| Formula | Symmetry | System | Method | Density of states N(E) averaged over approximately EF ± 0.2 eV [states/eV per atom] |
|---|---|---|---|---|
| carbon ditelluride (CTe₂) | No. 64 | at 3 GPa | r2SCAN+D3(BJ) | 0.095 |